| formula | symmetry | system | functional | remark | result | experiment |
|---|---|---|---|---|---|---|
| Ir₅CuAl₄ | P4/mmm | - | MACE-MPA-0 (machine-learned potential) | - | lowest optical phonon at the zone centre (negative if imaginary) 61.33 cm⁻¹ | - |
| Hf₂BAs | Cmcm | - | SCAN+rVV10 | doubtful: it includes the strain energy of another functional's geometry | formation energy -0.8 eV per atom | - |
| Sr3Fe2CuO8 | Pmmm | - | PBEsol | - | formation energy -2.0 eV per atom | - |
| tetrachlorosilane | I4̄3m | - | HSE06+D3 | - | lattice constant a 7.158 Å; density 1.538 g/cm³; mean distance to the nearest neighbour 2.016 Å; shortest distance from Cl to its first shell of neighbours 2.016 Å; longest distance from Cl to its first shell of neighbours 2.016 Å | SiCl4 (phase not stated): density 1.9 g/cm³ (176 K) |
| alpha-KrF2 | I4/mmm | at 1 GPa | vdW-DF2 | - | theoretical smallest direct gap 3.403 eV | - |
| Ir2InB | Cmcm | +1% uniaxial strain along [010], other dimensions held | r²SCAN | doubtful: the average over energy may be far from the value at the Fermi level itself, and can even change the other way | density of states within about 0.2 eV of the Fermi level 0.295 states/eV per atom | - |
| Co₇Au₂ | P3̄1m | - | HSE12s | - | net magnetic moment 1.7 μB per atom | - |
| silicon dioxide | P6₃22 | -2.4% uniaxial strain along [11-20], other dimensions held | r²SCAN | - | median energy of the optical transitions 14.32 eV | - |
| Nb₂Pt | I4/mcm | - | SevenNet-l3i5 (machine-learned potential) | - | volume 18 Å³ per atom | - |
| Pb₇S₂SeTe₄ | R3m | - | SevenNet-l3i5 (machine-learned potential) | - | elastic constant C44 32.88 GPa; Poisson's ratio (Hill average) 0.285; longitudinal speed of sound in a polycrystal 3.006 km/s; transverse speed of sound in a polycrystal 1.649 km/s; elastic Debye temperature 172.2 K | - |
| Bi₂SbSe₄ | Imma | - | PBEsol | - | lowest optical phonon at the zone centre (negative if imaginary) -31.77 cm⁻¹ | - |
| Sr₄GeSeBr₂ | P2/m | - | r²SCAN | - | theoretical band gap 0.3 eV | - |
| CaCuAs | I4₁md | - | PBEsol | - | volume 20 Å³ per atom | - |
| Sn₂Pb₆Se₆TeS | Imm2 | - | r2SCAN0 | - | theoretical smallest direct gap 0.991 eV | - |
| C8H18N2Se4 | C2/m | - | r2SCAN+D3(BJ)-ATM | - | formation energy -0.1 eV per atom | - |
| La₂MnCo₃P₄ | P4̄m2 | - | HISS | - | density of states within about 0.2 eV of the Fermi level 0.260 states/eV per atom | - |